Simulation summary

Task: estimate the rev-vdW-DF2 result for TaSnPtS6 in P3m1, No. 156 (at 3 GPa).
Answer: change in volume -6.545 %

Q: What does r2SCAN meta-GGA give for Ti2NbTa2C5 in R3m, No. 160 (at 1.5 GPa)?
A: The change in volume is -0.500 %.

Task: estimate the DFT (PBE) result for ordered Ta0.8Nb0.2C in I4/mmm, No. 139 (at 2 GPa).
Answer: change in volume -0.625 %

Q: What does PBE+D3(BJ) give for AuGaSTe in R3m, No. 160 (at 1.5 GPa)?
A: The change in volume is -2.524 %.